- Fe4CaAs3 (Pnma): DFT-r2SCAN average QTAIM charge of Ca 1.42 e, average QTAIM charge of Fe 0.42 e, average QTAIM charge of As -1.03 e
- Al5GaRh6 (Cmmm): DFT-r2SCAN average QTAIM charge of Rh -1.84 e, average QTAIM charge of Ga 0.61 e, average QTAIM charge of Al 2.09 e
- CoTa6As2 (P-62m): DFT-r2SCAN interband imaginary permittivity ε″ at 3 eV 17, interband imaginary permittivity ε″ at 5 eV 13
- Ga3CoCa3Ge2 (P-62m): DFT-r2SCAN mean atoms-in-molecules (AIM) basin volume for Ca 13.5 Å^3, mean atoms-in-molecules (AIM) basin volume for Co 19.0 Å^3, mean atoms-in-molecules (AIM) basin volume for Ga 20.8 Å^3, mean atoms-in-molecules (AIM) basin volume for Ge 28.5 Å^3